amorphous indium gallium zinc oxide with an atomic ratio of In:Ga:Zn = 10:1:1, O atom (bonded to 4 In; 2.70 Å from the defect) at interstitial H (charge -1; as H on metal; nearest metals In at 1.8 Å, In at 2.6 Å, In at 2.9 Å, In at 3.0 Å and In at 3.1 Å); r2SCAN (remark: not checked against measurements; a learned potential made the glass; the structure isn't a minimum in HSE06; usually not the lowest form at this charge; without the cell's charged background, about 0.2 eV higher per unit of positive charge; with the core hole its sign may differ); initial-state ΔBE(O 1s) vs. the O mean in the defect-free film: -0.11 eV; initial-state contribution to the O 1s binding energy shift, referenced to the same atom with no defect present: -0.14 eV
monoclinic HfO2 (P21/c, no. 14), complex of a C substitutional on O and a Sn substitutional on Hf (C_O–Sn_Hf), O site in a shell of 4 Hf, mean radius 2.20 Å, charge states -1 and -2 with net moments of 1 μB and 0 μB respectively; HISS (remark: one charge is never the lowest (negative U)); mass-weighted lattice relaxation ΔQ between the -1 and -2 charge states: 2.46 amu^½ Å; maximum ionic displacement between the -1 and -2 charge states: 0.10 Å
Cl_O in a-InGaZnO4, fourfold O site in the pristine host, with Zn at 1.91 Å and In at 2.16, 2.16 and 2.29 Å; HSE06 (remark: a learned potential made the glass; not checked against measurements; one site in one model); Fermi level, counted upwards from the conduction band minimum, at which the ion takes two electrons and parts into a neutral O vacancy and a distant ion (charge +1): 0.47 eV
SrF2(111), reaction Sr(NH3)* + 2 F* → Sr vacancy + SrF2(NH3)(g) at a top Sr atom (originally bonded to 7 F), 1.29 nm² cell; r2SCAN+rVV10 (remark: not checked against measurements); desorption energy of the etching product: 6.48 eV
amorphous SiO2 of ordinary density, built by bond switching, reaction Si-O + HCl → Si-Cl + H-O of one molecule with one Si-O bond, at one 1.62 Å bond picked for a low transition state, with the attacked Si bonded to 4 O, and the leaving O to 2 Si at an angle of 122° to the bond, before the molecule comes; r2SCAN+rVV10 (remark: the glass is a bond-switching model); Bader atomic charge Q of the attacked silicon centre: 3.26 e; Bader charge q(O) of the leaving atom: -1.61 e
amorphous In-Ga-O with In:Ga = 3:1, O atom (of a hydroxyl; neighbours In at 2.24 Å (which has 6 O), In at 2.40 Å (6 O), In at 2.47 Å (6 O); H at 0.977 Å; 0.98 Å from the defect) at interstitial H (charge +1; as a hydroxyl; nearest metals In at 2.4 Å, In at 2.6 Å, In at 2.6 Å, In at 2.8 Å and In at 2.9 Å); r2SCAN with half a core hole (remark: such values missed their lab check; a learned potential made the glass); O K-edge absorption onset shift relative to the same atom without the defect: 1.86 eV; change in oxygen K-edge X-ray absorption centroid energy from that of the same atom without the defect: 1.40 eV
(2 × 2) reconstruction of H-covered In0.5Ga0.5P(001), reaction Zn(C2H5)2(g) + H* → ZnC2H5* + C2H6(g) (exchange with a surface group; the molecule's C atom bonds to the surface group's H atom, and the rest of the molecule stays on the surface) at a surface P atom, 1 H/dimer, cell area 1.28 nm²; r2SCAN+rVV10 (remark: its k-points omit Γ, so the gap may be too wide; one random arrangement of the alloy); vacuum-referenced LUMO level of the slab after the step and desorption of any gaseous product: -3.15 eV
amorphous In-Zn-O with In:Zn = 1:2, In atom (bonded to 4 O; to 5 O without the defect; 2.13 Å from the defect) at an O vacancy (charge 0; the missing O was bonded to 2 In and 1 Zn; nearest metals In at 1.6 Å, Zn at 1.6 Å, In at 2.1 Å, Zn at 2.9 Å and Zn at 3.2 Å); LAK on r2SCAN geometries (remark: such values missed their lab check, which had only other elements; a learned potential made the glass); ¹¹⁵In NQCC (C_Q): 238 MHz
rocksalt MgO, complex of a N substitutional on O and a N substitutional on O (N_O–N_O), charge +3, spin 1/2, about C2v symmetry, nucleus: O with 6 Mg at 2.08 to 2.20 Å, 3.03 Å from the atom with the most spin, mean of 4 alike; r2SCAN on HSE06 geometries (remark: in a test radical the isotropic part was over 25% off the all-electron value); isotropic ¹⁷O hyperfine constant A_iso: -4.22 MHz; ¹⁷O dipolar hyperfine coupling T (A∥ = a_iso + 2T): -1.67 MHz
wurtzite GaN (P63mc, no. 186), Pt substitutional on Ga (Pt_Ga), charge +2, spin 1/2, about Cs symmetry, nucleus: N with 1 Pt at 1.96 Å and 3 Ga at 2.01 to 2.03 Å, 1.96 Å from the atom with the most spin; r2SCAN on HSE06 geometries; ¹⁴N NQCC: 4.04 MHz; net unpaired spin inside the atomic Voronoi polyhedron: 0.068 electrons
atomic I adsorbed on Si-terminated TaSi2(10-12) precovered with 17.7 Ta per nm², 1.53 nm² cell; optB88-vdW//rev-vdW-DF2 (remark: the same calculation in rev-vdW-DF2 missed its lab check on clean surfaces; the surface itself rearranges; the layer has a lower arrangement that the search missed); E_ad (negative = bound): -4.22 eV
In2O3 (cubic, Ia-3) with 4.17% Br occupancy of the O sublattice (1.9×10²¹ cm⁻³), periodic dopants in charge state q = 0, undoped lattice parameters from r2SCAN, w/o SOC; r2SCAN (remark: the same calculation in HSE06 missed its lab check); calculated change in the gap between the host-like VBM and CBM on doping: 0.030 eV
the reaction H2* → 2 H* on Ru(0001) precovered with 2.9 CH2CHCH2 per nm², 1.02 nm² cell; harmonic transition-state theory on RPBE//rev-vdW-DF2; log10 of the backward rate constant in site⁻¹ s⁻¹ at 300 °C and unit coverages: 8.3; base-10 logarithm of the reaction probability per incident gas molecule at 300 °C, if not blocked by the layer: -1.0
beta-Si3N4 (P63/m, no. 176), Pd substitutional on Si (Pd_Si), charge +1, spin 1/2, about Cs symmetry, nucleus: Pd with 4 N at 1.83 to 1.98 Å, part of the defect and with the most spin; r2SCAN on HSE06 geometries; net unpaired spin inside the atomic Voronoi polyhedron: 0.345 electrons
clean Cu(100), surface Cu atom (bonded to H and 8 Cu, and to Ge of the adsorbate; 0.1 Å above the adsorbate-free surface's top heavy atom; one of 3 alike) beside reacted GeH4 (split into GeH3 (on Cu) and H (on Cu)), adsorption density 0.99 nm⁻²; PBEsol ΔSCF on r2SCAN+rVV10 geometries (remark: its lab check passed, but had no case like this; other products may be lower); binding energy of the Cu 2p3/2 photoemission line (zero at the Fermi level, calibrated using one measured line): 932.98 eV; XPS chemical shift of Cu 2p3/2 from the substrate component: 0.17 eV
adsorbate-free RuAl(110), ordered monolayer of the sulfonic acid C12H26O3S (R-SO3H → RSO3* + ½ H2, R = dodecyl), surface density 3.99 molecules per nm², 1 in each cell; rev-vdW-DF2 (remark: this kind of calculation missed its lab check; r2SCAN+rVV10's magnetism here may be an artefact; such tilts were far too large); tail tilt angle θ from the surface normal: 44 °
the reaction NH3* + Br* → NH2* + HBr* on W(110); r2SCAN+rVV10//rev-vdW-DF2 (remark: not checked against measurements); reaction energy at infinite separation of the adsorbed species: 1.79 eV
the reaction Si3H8* → SiH3SiH2* + SiH3* on Si-terminated CoSi2(111) precovered with 3.4 acac per nm², 1.49 nm² cell, acac: acetylacetonate; optB88-vdW//rev-vdW-DF2 (remark: the same calculation in rev-vdW-DF2 missed its lab check on clean surfaces' barriers; the layer has a lower arrangement that the search missed; the barrier may be too low, as DFT didn't follow the whole path); intrinsic activation energy of the surface step, from the adsorbed reactant: 1.21 eV; transition-state energy referenced to the vapour-phase reactant: 0.70 eV
adsorbate-free TaC(100), recoil ejection of Ta from the surface, T = 0 K, cell area A = 0.79 nm², outward recoil ⊥ surface, Ta bound to 5 substrate C atoms, height −0.18 Å relative to the topmost atom; r2SCAN molecular dynamics (remark: not checked against measurements; from the kinematics of one elastic head-on hit from behind, so not a sputtering threshold); minimum He projectile energy E_min for the threshold recoil: 169 eV; minimum Ne projectile energy E_min for the threshold recoil: 39.6 eV; minimum Ar projectile energy E_min for the threshold recoil: 24.1 eV; minimum Kr projectile energy E_min for the threshold recoil: 16.5 eV; minimum Xe projectile energy E_min for the threshold recoil: 14.7 eV; critical electron-beam energy for recoil ejection: 700 keV
rutile TiO2 (P42/mnm), Ta on Ti's site, net spin 0 μB at charge +1 and 1 μB at charge 0; DD-r2SCAN (remark: depends on the cell's size; the host also self-traps holes; such values missed their lab check); vertical PL energy, valence band hole captured by the defect at q = 0: 2.37 eV
single Sr atom on freestanding pristine monolayer 1H-MoS2; r2SCAN+rVV10 (remark: not checked against measurements; assumes that the spin changes freely); energy barrier for passing through the monolayer from its lowest-energy site: 7.88 eV
amorphous indium gallium zinc oxide with an atomic ratio of In:Ga:Zn = 2:3:1, Ga atom (bonded to 5 O; 3.93 Å from the defect) at an O vacancy (charge +2; the missing O was bonded to 2 Ga and 1 Zn; nearest metals Ga at 1.7 Å, Ga at 2.3 Å, Zn at 2.5 Å, Ga at 3.4 Å and Zn at 3.7 Å); HSE06 on r2SCAN geometries (remark: such values missed their lab check; a learned potential made the glass; includes a lasting rearrangement of the glass); ⁷¹Ga quadrupole coupling constant (C_Q): -7.7 MHz
amorphous In-Zn-O with In:Zn = 1:5, Zn atom (bonded to 4 O; 3.90 Å from the defect) at an O vacancy holding one H (charge +1; as H on metal; the missing O was bonded to 4 Zn; nearest metals Zn at 1.9 Å, Zn at 2.0 Å, Zn at 2.1 Å, Zn at 2.1 Å and Zn at 3.5 Å); LAK on r2SCAN geometries (remark: such values missed their lab check; a learned potential made the glass); ⁶⁷Zn quadrupolar coupling constant C_Q: -23.8 MHz
gaseous MeN=CH2, name: N-methylmethanimine; binary-encounter-Bethe (BEB) theory on G0W0 levels//ωB97X-D3(BJ) (remark: not checked against measurements); total EI cross section (100 eV): 7.51 Å²; total EI cross section (200 eV): 6.01 Å²; total EI cross section (500 eV): 3.55 Å²; total EI cross section (1000 eV): 2.15 Å²